DD-r²SCAN run on monoclinic zirconium(IV) oxide, Ge–Y complex (Ge_Zr–Y_Zr), ground-state configuration in each charge state (remark: the pair may not be bound; not checked against measurements) finished: lowest principal value of the elastic dipole (positive if it expands the crystal) (charge -3, Fermi level at the valence band top) = 16.3 eV, middle principal value of the elastic dipole (positive if it expands the crystal) (charge -3, Fermi level at the valence band top) = 18.8 eV, highest principal value of the elastic dipole (positive if it expands the crystal) (charge -3, Fermi level at the valence band top) = 32.1 eV
rev-vdW-DF2 run on Al(N(CH3)2)2Cp adsorbed on Al-terminated NiAl(100) (remark: an adsorbate's ring lies on the surface, and has nearly left its metal) finished: C-C bond length within the adsorbate = 1.55 Å, Al-C bond length within the adsorbate = 1.98 Å
r²SCAN+rVV10 run on organosilicate glass (SiCOH) with one methyl group to each Si (modelled as Si22C22O33H66), one NO molecule, at one cell's lowest site, centred 2.64 Å from the nearest atom of the undisturbed glass, closest contact N to H 2.49 Å, at rest (remark: the glass is a bond-switching model; the search can miss sites where the gas takes an electron or reacts) finished: Bader charge of the molecule = -0.02 e, share of the free molecule's spin that stays on it = 0.99, bond length in the molecule = 1.166 Å, largest displacement of an atom of the glass = 0.98 Å, strain energy of the glass = 0.01 eV
rev-vdW-DF2//r²SCAN+rVV10 run on bare monoclinic HfO2(-111), ligand transfer O* + COCl2 → O-COCl* + Cl*, which hands Cl to a top Hf atom (originally bonded to 6 O), 1.31 nm² cell (remark: not checked against measurements; a lower path may exist; the saddle may be that of another motion) finished: activation barrier (from the adsorbed state) = 0.17 eV, transition-state energy (relative to the separated reactants) = -0.55 eV, reverse barrier = 1.94 eV, overall barrier (largest rise from any state to a later one) = 0.17 eV